formula  case  method  remark  mean energy of adsorption per adsorbed species at 0.5 nm⁻² (more negative = stronger binding, zero = unbound) [eV]  mean energy of adsorption per adsorbed species at 1.1 nm⁻² (more negative = stronger binding, zero = unbound) [eV]  mean energy of adsorption per adsorbed species at 1.6 nm⁻² (more negative = stronger binding, zero = unbound) [eV]  mean energy of adsorption per adsorbed species at 2.1 nm⁻² (more negative = stronger binding, zero = unbound) [eV]  mean energy of adsorption per adsorbed species at 2.7 nm⁻² (more negative = stronger binding, zero = unbound) [eV]
an adlayer of vtms on Al/Cu-terminated θ-CuAl2(101)  1.88 nm² cell, vtms: vinyltrimethylsilane, SiC5H12  RPBE//rev-vdW-DF2  not checked against measurements  0.15  0.29  0.29  0.31  0.59